Computed values

Within r2SCAN meta-GGA, Ba 3d core-level photoemission in Ruddlesden-Popper Ba2ZrO4 [I4/mmm] (reference: barium, in space group 229) is found to have a binding energy below the valence band edge of 778.15 eV, a core-level shift of -2.35 eV, a core-level shift in the initial-state approximation of -4.14 eV and a final-state screening contribution to the chemical shift of 1.78 eV.
O 1s core-level photoemission in γ-selenium dioxide was studied in HSE06 hybrid DFT, where its binding energy below the valence band edge equals 527.57 eV.
The F 1s core level of Rb2ZrF6 [P-3m1] was studied in HSE06 hybrid DFT, where its binding energy below the valence band edge equals 678.80 eV.
Sn 3d5/2 core-level photoemission in ordered Sn0.5Ge0.5Te [Pm] was studied in HSE06 hybrid DFT, where its binding energy below the valence band edge equals 483.10 eV.
Within HSE06 hybrid DFT, Ba 3d5/2 core-level photoemission in Ba4In2Te2S5 [P4/mbm] is found to have a binding energy below the valence band edge of 774.92 eV.
Within r2SCAN meta-GGA, Se 3d core-level photoemission in bismuth oxyselenide (Bi2O2Se) [I4/mmm] (reference: 2H-NbSe2, in space group 194) is found to have a binding energy below the valence band edge of 52.19 eV, a core-level shift of -0.91 eV, a core-level shift in the initial-state approximation of -1.14 eV and a final-state screening contribution to the chemical shift of 0.23 eV.
Pt 4f core-level photoemission in 1T-platinum disulfide [P-3m1] (reference: platinum, in space group 225) was studied in r2SCAN meta-GGA, where its binding energy below the valence band edge equals 73.18 eV, its core-level shift equals 2.11 eV, its core-level shift in the initial-state approximation equals 1.08 eV and its final-state screening contribution to the chemical shift equals 1.03 eV.
Within HSE06 hybrid DFT, the O 1s core level of Sr3Cu3(PO4)4 [P21/c] is found to have a binding energy below the valence band edge of 527.93 eV.
Mo 3d core-level photoemission in zirconium molybdate (ZrMo2O8) [C2/m] (reference: molybdenum, in space group 229) was studied in r2SCAN meta-GGA, where its binding energy below the valence band edge equals 229.65 eV, its core-level shift equals 1.75 eV, its core-level shift in the initial-state approximation equals -0.16 eV and its final-state screening contribution to the chemical shift equals 1.90 eV.
Cu 2p3/2 core-level photoemission in ziesite (copper pyrovanadate) was studied in HSE06 hybrid DFT, where its binding energy below the valence band edge equals 928.94 eV.
Within HSE06 hybrid DFT, the O 1s core level of β-Sr2SiO4 [P21/c] is found to have a binding energy below the valence band edge of 526.87 eV.
The La 3d5/2 core level of orthorhombic LaYO3 [Pnma] was studied in HSE06 hybrid DFT, where its binding energy below the valence band edge equals 827.01 eV.
Within HSE06 hybrid DFT, F 1s core-level photoemission in Eu7Cl2F12 [P-6] is found to have a binding energy below the valence band edge of 684.28 eV.
The Se 3d5/2 core level of AgHg2AlSe4 [I-42m] was studied in HSE06 hybrid DFT, where its binding energy below the valence band edge equals 52.58 eV.
Within r2SCAN meta-GGA, Te 3d core-level photoemission in PbSn3Te4 [Pm-3m] (reference: NiTe2, in space group 164) is found to have a binding energy below the valence band edge of 572.78 eV, a core-level shift of 0.16 eV, a core-level shift in the initial-state approximation of -0.22 eV and a final-state screening contribution to the chemical shift of 0.38 eV.
Ga 2p core-level photoemission in monoclinic GaAlO3 [C2/m] (reference: gallium, in space group 64) was studied in r2SCAN meta-GGA, where its binding energy below the valence band edge equals 1115.72 eV, its core-level shift equals -0.68 eV, its core-level shift in the initial-state approximation equals -3.03 eV and its final-state screening contribution to the chemical shift equals 2.35 eV.